| Compound | Space group | System | Theory | Remark | Lowest zone-centre optic mode frequency (negative when imaginary) [cm⁻¹] |
|---|---|---|---|---|---|
| Mg2Sc2S3Te2 | P-3m1 | - | rev-vdW-DF2 | - | -36.31 |
| HfNbO4 (hafnium niobium oxide) | I-4m2 | - | SevenNet-0 (machine-learned potential) | - | 75.13 |
| Zr3AlSe (zirconium aluminum selenide) | Cmcm | - | DFT-PBEsol | - | 69.05 |
| HfTa intermetallic | Pm-3m | -2.25% equibiaxial strain in (001) | DFT-r2SCAN | - | 140.3 |
| SrH4O2Br2 | C2/m | - | MACE-MPA-0 (machine-learned potential) | doubtful: it relaxed to a cell whose proportions differ from the given one's by over 8% | 36.84 |
| BaLaPd2As2 (barium lanthanum palladium arsenide) | P-3m1 | - | PET-OMat-S (machine-learned potential) | - | 62.43 |
| Cu3Ni3Cd2 intermetallic | Pmmm | - | MACE-MPA-0 (machine-learned potential) | - | 94.36 |
| MgPdNiIn intermetallic | F-43m | - | DFT-PBEsol | - | 118.5 |